DFT results

amorphous indium gallium zinc oxide with an atomic ratio of In:Ga:Zn = 4:1:1, O atom (bonded to 2 In and 1 Ga; to 3 In and 1 Ga without the defect; 3.32 Å from the defect) at interstitial H (charge -1; as a hydroxyl; nearest metals Ga at 2.5 Å, Ga at 2.5 Å, In at 2.6 Å, In at 2.7 Å and In at 2.8 Å) by LAK on r2SCAN geometries (remark: such values missed their lab check; a learned potential made the glass; the structure isn't a minimum in HSE06; metals trap two of the electrons, and in HSE06 such forms are almost never as stable as charge +1) => quadrupole coupling C_Q of ¹⁷O 3.66 MHz
amorphous In-Ga oxide (In:Ga = 3:1), O atom (bonded to 2 In and 1 Ga at 1.81 to 2.13 Å), defect-free, quenched sample 7 by r2SCAN (remark: such values missed their lab check; a learned potential made the glass) => quadrupole coupling C_Q of ¹⁷O 4.96 MHz, field-gradient asymmetry η 0.20
amorphous In-Zn-O with In:Zn = 2:1, O atom (bonded to 4 In at 2.15 to 2.22 Å), pristine, quenched model 7 by r2SCAN (remark: such values missed their lab check; a learned potential made the glass; the sign means little, as η is near 1) => quadrupole coupling C_Q of ¹⁷O -1.20 MHz, field-gradient asymmetry η 0.95
amorphous Ga-Zn-O with Ga:Zn = 1:1, O atom (bonded to 1 Ga and 2 Zn; 3.13 Å from the defect) at interstitial H (charge -1; as H on metal; nearest metals Ga at 1.6 Å, Zn at 2.2 Å, Ga at 2.5 Å, Zn at 2.9 Å and Zn at 3.0 Å) by r2SCAN (remark: such values missed their lab check; a learned potential made the glass; usually not the lowest form at this charge) => quadrupole coupling C_Q of ¹⁷O 4.69 MHz, field-gradient asymmetry η 0.06
amorphous indium gallium zinc oxide with an atomic ratio of In:Ga:Zn = 10:1:1, O atom (bonded to 1 In, 1 Ga and 1 Zn; 3.42 Å from the defect) at interstitial H (charge -1; as H on metal; nearest metals In at 1.8 Å, Zn at 2.2 Å, In at 2.8 Å, In at 3.2 Å and In at 3.2 Å) by LAK on r2SCAN geometries (remark: such values missed their lab check; a learned potential made the glass; usually not the lowest form at this charge; includes a lasting rearrangement of the glass) => quadrupole coupling C_Q of ¹⁷O 4.40 MHz
amorphous In-Ga-O with In:Ga = 1:5, O atom (bonded to 3 Ga; 2.81 Å from the defect) at interstitial H (charge -1; as a hydroxyl; nearest metals Ga at 2.2 Å, Ga at 2.4 Å, In at 2.7 Å, In at 3.0 Å and Ga at 3.2 Å) by r2SCAN (remark: such values missed their lab check; a learned potential made the glass; metals trap two of the electrons, and in HSE06 such forms are almost never as stable as charge +1; includes a lasting rearrangement of the glass) => quadrupole coupling C_Q of ¹⁷O 7.16 MHz, field-gradient asymmetry η 0.32
amorphous indium gallium zinc oxide with an atomic ratio of In:Ga:Zn = 1:1:4, O atom (of a hydroxyl; neighbours Zn at 2.07 Å (which has 5 O), In at 2.25 Å (4 O), In at 2.27 Å (6 O); H at 0.984 Å; 0.98 Å from the defect) at an O vacancy holding two H (charge +2; as one H on metal and a hydroxyl; the missing O was bonded to 2 In and 2 Zn; nearest metals In at 1.9 Å, Zn at 2.1 Å, Zn at 2.2 Å, Ga at 3.1 Å and In at 3.2 Å) by r2SCAN (remark: such values missed their lab check; a learned potential made the glass) => quadrupole coupling C_Q of ¹⁷O -4.52 MHz, field-gradient asymmetry η 0.60
amorphous Ga-Zn-O with Ga:Zn = 5:1, O atom (bonded to 3 Ga at 1.86 to 1.90 Å) (the highest in coupling of 3 such), pristine, quenched model 7 by r2SCAN (remark: such values missed their lab check; a learned potential made the glass) => quadrupole coupling C_Q of ¹⁷O 6.27 MHz, field-gradient asymmetry η 0.52
amorphous indium gallium zinc oxide with an atomic ratio of In:Ga:Zn = 3:1:1, O atom (bonded to 3 In; 2.64 Å from the defect) at interstitial H (charge -1; as a hydroxyl; nearest metals In at 2.6 Å, Zn at 2.8 Å, In at 2.8 Å, In at 2.9 Å and In at 3.0 Å) by LAK on r2SCAN geometries (remark: such values missed their lab check; a learned potential made the glass; it may ionize in a larger cell; metals trap two of the electrons, and in HSE06 such forms are almost never as stable as charge +1; includes a lasting rearrangement of the glass) => quadrupole coupling C_Q of ¹⁷O 5.42 MHz
amorphous In-Ga-O with In:Ga = 1:1, O atom (bonded to 3 In and 1 Ga; 3.84 Å from the defect) at an O vacancy (charge +2; the missing O was bonded to 1 In and 2 Ga; nearest metals Ga at 2.2 Å, Ga at 2.3 Å, In at 2.5 Å, Ga at 2.8 Å and Ga at 3.6 Å) by HSE06 on r2SCAN geometries (remark: such values missed their lab check; a learned potential made the glass) => quadrupole coupling C_Q of ¹⁷O 2.07 MHz
amorphous InGaZnO4 (a-InGaZnO4), O atom (bonded to 2 Ga and 1 Zn; 2.92 Å from the defect) at an O vacancy (charge +2; the missing O was bonded to 1 In, 1 Ga and 2 Zn; nearest metals Zn at 2.2 Å, Zn at 2.4 Å, Ga at 2.5 Å, In at 2.6 Å and Ga at 3.5 Å) by HSE06 on r2SCAN geometries (remark: such values missed their lab check; a learned potential made the glass) => quadrupole coupling C_Q of ¹⁷O 5.93 MHz
amorphous In-Zn-O with In:Zn = 1:2, O atom (bonded to 1 In and 3 Zn; 3.05 Å from the defect) at an O vacancy (charge 0; the missing O was bonded to 2 In and 1 Zn; nearest metals In at 1.6 Å, Zn at 1.6 Å, In at 2.1 Å, Zn at 2.9 Å and Zn at 3.2 Å) by LAK on r2SCAN geometries (remark: such values missed their lab check; a learned potential made the glass) => quadrupole coupling C_Q of ¹⁷O -1.93 MHz
amorphous In-Ga-O with In:Ga = 2:1, O atom (bonded to 4 In; 2.80 Å from the defect) at interstitial H (charge +1; as a hydroxyl; nearest metals In at 2.5 Å, In at 2.6 Å, In at 2.7 Å, In at 2.7 Å and Ga at 3.2 Å) by LAK on r2SCAN geometries (remark: such values missed their lab check; a learned potential made the glass) => quadrupole coupling C_Q of ¹⁷O 1.83 MHz
amorphous In2O3 (a-In2O3), O atom (bonded to 3 In; 3.41 Å from the defect) at interstitial H (charge -1; as H on metal; nearest metals In at 1.7 Å, In at 3.1 Å, In at 3.1 Å, In at 3.2 Å and In at 3.5 Å) by LAK on r2SCAN geometries (remark: such values missed their lab check; a learned potential made the glass; usually not the lowest form at this charge; includes a lasting rearrangement of the glass) => quadrupole coupling C_Q of ¹⁷O 4.32 MHz
amorphous indium gallium zinc oxide with an atomic ratio of In:Ga:Zn = 2:1:3, O atom (bonded to 1 In, 1 Ga and 1 Zn; 2.68 Å from the defect) at interstitial H (charge +1; as a hydroxyl; nearest metals Zn at 2.3 Å, Ga at 2.5 Å, Ga at 2.6 Å, In at 2.6 Å and In at 2.9 Å) by r2SCAN (remark: such values missed their lab check; a learned potential made the glass) => quadrupole coupling C_Q of ¹⁷O 4.06 MHz, field-gradient asymmetry η 0.21
amorphous In-Zn-O with In:Zn = 5:1, O atom (bonded to 4 In; 2.53 Å from the defect) at an O vacancy holding two H (charge 0; as two H on metals; the missing O was bonded to 3 In; nearest metals In at 2.0 Å, In at 2.3 Å, In at 2.5 Å, Zn at 2.9 Å and In at 3.4 Å) by LAK on r2SCAN geometries (remark: such values missed their lab check; a learned potential made the glass) => quadrupole coupling C_Q of ¹⁷O -2.71 MHz
amorphous In-Ga-Zn oxide (In:Ga:Zn = 3:2:1), O atom (bonded to 3 In; 3.25 Å from the defect) at interstitial H (charge +1; as a hydroxyl; nearest metals Ga at 2.5 Å, In at 2.6 Å, In at 2.8 Å, In at 3.1 Å and In at 3.3 Å) by r2SCAN (remark: such values missed their lab check; a learned potential made the glass) => quadrupole coupling C_Q of ¹⁷O 5.77 MHz, field-gradient asymmetry η 0.42
amorphous In-Zn-O with In:Zn = 1:1, O atom (bonded to 2 In and 2 Zn; 2.99 Å from the defect) at an O vacancy holding one H (charge +1; as H on metal; the missing O was bonded to 2 In and 2 Zn; nearest metals Zn at 1.9 Å, In at 2.1 Å, Zn at 2.6 Å, In at 3.0 Å and In at 3.6 Å) by LAK on r2SCAN geometries (remark: such values missed their lab check; a learned potential made the glass) => quadrupole coupling C_Q of ¹⁷O 1.89 MHz
amorphous Ga-Zn-O with Ga:Zn = 2:1, O atom (bonded to 1 Ga and 2 Zn at 1.83 to 1.98 Å), pristine, quenched model 6 by HSE06 on r2SCAN geometries (remark: such values missed their lab check; a learned potential made the glass) => quadrupole coupling C_Q of ¹⁷O 5.48 MHz
amorphous In-Ga-Zn oxide (In:Ga:Zn = 1:2:1), O atom (bonded to 2 Ga and 1 Zn at 1.81 to 1.95 Å), defect-free, quenched sample 6 by HSE06 on r2SCAN geometries (remark: such values missed their lab check; a learned potential made the glass) => quadrupole coupling C_Q of ¹⁷O 5.09 MHz
amorphous In-Ga oxide (In:Ga = 1:2), O atom (bonded to 1 In and 2 Ga; 3.12 Å from the defect) at an O vacancy holding two H (charge +2; as one H on metal and a hydroxyl; the missing O was bonded to 2 In and 1 Ga; nearest metals Ga at 1.9 Å, In at 2.7 Å, Ga at 3.0 Å, Ga at 3.2 Å and In at 3.4 Å) by HSE06 on r2SCAN geometries (remark: such values missed their lab check; a learned potential made the glass) => quadrupole coupling C_Q of ¹⁷O 4.40 MHz
amorphous Ga2O3 (a-Ga2O3), O atom (bonded to 3 Ga at 1.80 to 2.10 Å), pristine, quenched model 6 by HSE06 on r2SCAN geometries (remark: such values missed their lab check; a learned potential made the glass) => quadrupole coupling C_Q of ¹⁷O 5.11 MHz
amorphous indium gallium zinc oxide with an atomic ratio of In:Ga:Zn = 1:3:2, O atom (bonded to 1 Ga and 2 Zn; 3.01 Å from the defect) at interstitial H (charge +1; as a hydroxyl; nearest metals Zn at 2.4 Å, In at 2.5 Å, Zn at 2.6 Å, Ga at 2.8 Å and Zn at 3.5 Å) by LAK on r2SCAN geometries (remark: such values missed their lab check; a learned potential made the glass) => quadrupole coupling C_Q of ¹⁷O 4.35 MHz
amorphous indium gallium zinc oxide with an atomic ratio of In:Ga:Zn = 2:3:1, O atom (bonded to 1 In, 2 Ga and 1 Zn; to 1 In, 1 Ga and 1 Zn without the defect; 3.33 Å from the defect) at interstitial H (charge +1; as a hydroxyl; nearest metals Ga at 2.6 Å, In at 2.7 Å, In at 2.7 Å, Zn at 3.2 Å and Ga at 3.2 Å) by r2SCAN (remark: such values missed their lab check; a learned potential made the glass; includes a lasting rearrangement of the glass) => quadrupole coupling C_Q of ¹⁷O 3.29 MHz, field-gradient asymmetry η 0.37